{"compound": "PdNb2S6", "system": "sheet", "method": "DFT-PBE", "electron work function [eV]": 5.57}
{"compound": "NbHfSe4", "system": "two-dimensional (2D) nanosheet, uniaxially strained in-plane by +1%, normal to a shortest lattice vector, remaining dimensions unchanged", "method": "WC", "electron work function [eV]": 5.08}
{"compound": "Re2S3Se", "system": "two-dimensional (2D) nanosheet", "method": "hybrid DFT (HSE06)", "remark": "doubtful: this k-mesh is coarse for a metal", "electron work function [eV]": 4.46}
{"compound": "ZrSeTe", "system": "two-dimensional (2D) nanosheet", "method": "DFT-PBE", "electron work function [eV]": 4.87}
{"compound": "In2Te2S", "system": "two-dimensional (2D) nanosheet", "method": "DFT (r2SCAN)", "electron work function [eV]": 5.39}
{"compound": "SnTiS4", "system": "two-dimensional (2D) nanosheet", "method": "DFT-PBE", "remark": "doubtful", "electron work function [eV]": 6.51}
{"compound": "GaHgSSe", "system": "two-dimensional (2D) nanosheet", "method": "DFT-PBE", "remark": "doubtful", "electron work function [eV]": 5.83}
{"compound": "TiZrSe2Te2", "system": "two-dimensional (2D) nanosheet, under an in-plane biaxial strain of +0.75%", "method": "hybrid DFT (HSE06)", "remark": "doubtful", "electron work function [eV]": 4.93}
{"compound": "TiSeTe", "system": "two-dimensional (2D) nanosheet", "method": "hybrid DFT (HSE06)", "remark": "doubtful: this k-mesh is coarse for a metal", "electron work function [eV]": 4.90}
{"compound": "CuAlAsI", "system": "sheet, +2.4% biaxial strain in its plane", "method": "PBE+D3(BJ)", "remark": "doubtful", "electron work function [eV]": 4.12}
{"compound": "TaMoSeTe3", "system": "sheet", "method": "DFT (r2SCAN)", "remark": "doubtful", "electron work function [eV]": 5.06}
{"compound": "MoTaSe3Te", "system": "two-dimensional (2D) nanosheet, under an in-plane biaxial strain of +1%", "method": "DFT-PBEsol", "remark": "doubtful", "electron work function [eV]": 5.45}
{"compound": "Bi2ZrHfICl", "system": "two-dimensional (2D) nanosheet", "method": "optB88-vdW", "electron work function [eV]": 4.45}
{"compound": "SnVS2Se2", "system": "two-dimensional (2D) nanosheet", "method": "DFT-PBE", "remark": "doubtful", "electron work function [eV]": 5.53}
{"compound": "VWSe4", "system": "sheet", "method": "DFT-PBE", "remark": "doubtful", "electron work function [eV]": 5.33}
{"compound": "SnSTe", "system": "two-dimensional (2D) nanosheet", "method": "DFT (r2SCAN)", "remark": "doubtful", "electron work function [eV]": 5.63}